First-principles data

| Formula | Space group | Case | Functional | Calculated bandgap energy [eV] | observed |
|---|---|---|---|---|---|
| MgCdZnSe₃ (magnesium cadmium zinc selenide) | P6₃mc, hexagonal | (101̄0) face, 3.6 Å film | GAM | 2.11 | - |
| TaSn₂SSe₅ | Cm, monoclinic | two-dimensional (2D) nanosheet, 2 layers | HSE06+D3(BJ) | 0.00 | - |
| CuPdAu₁₀ intermetallic | C2/m, monoclinic | - | vdW-DF-cx | 0.00 | - |
| V₆CrFe intermetallic | P4/mmm, tetragonal | - | DFT-PBEsol | 0.00 | - |
| InSnBi intermetallic | - | slab cut parallel to the (100) plane, about 9 Å thick, with Tl for the outermost In | rev-vdW-DF2 | 0.00 | - |
| ZrTi2Sn2S10 | C2/m | sheet, 2 layers | r²SCAN+D3(BJ) | 0.84 | - |
| perovskite CaPbO₃ | - | - | MS0 | 0.95 | - |
| ordered MgZr₀.₅Ti₀.₅ | P4mm, tetragonal | (110) face, 6.3 Å film | DFT-HSE06 | 0.00 | - |
| ordered CdS₀.₂₅Se₀.₅Te₀.₂₅ | I4̄2m, tetragonal | (100) face, 6.1 Å film | HISS | 3.37 | - |
| NiCu₄ intermetallic | I4/m, tetragonal | (110) face, 11.9 Å film | DFT (LDA) | 0.00 | bulk Cu0.8Ni0.2 (alloy): band gap 0 eV (metallic, no gap) |
| Ni5Co2Cu4 | Cm | - | DFT-HSE06 | 0.00 | - |
| CdPSe₂S | C2/m, monoclinic | two-dimensional (2D) nanosheet, 1 layer | HSE06+D3 | 2.62 | - |